Simulation summary

| Compound | Symmetry | Theory | Result |
|---|---|---|---|
| rhombohedral CdZn<sub>6</sub>Se<sub>7</sub> (cadmium zinc selenide) | #160 | HSE06 | stiffness matrix element C13 35.81 GPa; stiffness matrix element C33 111.8 GPa; stiffness matrix element C44 22.84 GPa; VRH Poisson's ratio 0.307; polycrystalline P-wave velocity 4.261 km s⁻¹; polycrystalline transverse sound velocity 2.249 km s⁻¹ |
| cubic Ti-Ir-Cu-In compound TiIrCuIn | #216 | r2SCAN | near-Fermi-level density of states (DOS, window half-width ≈ 0.2 eV) 0.792 states/eV per atom; mean Fermi speed 3.122 10⁵ m/s; Hill-averaged shear modulus G<sub>H</sub> 36.28 GPa; modulus of elasticity (Hill average) 101.9 GPa; stiffness matrix element C11 194.8 GPa; stiffness matrix element C12 168.5 GPa |
| orthorhombic CsMgZn<sub>3</sub>As<sub>3</sub> (cesium magnesium zinc arsenide) | #25 | HSE06+BSE | optical transition energy (median) 3.791 eV |
| hexagonal La<sub>2</sub>PdAs<sub>2</sub> (lanthanum palladium arsenide) | #194 | HSE06 | near-Fermi-level density of states (DOS, window half-width ≈ 0.2 eV) 0.112 states/eV per atom |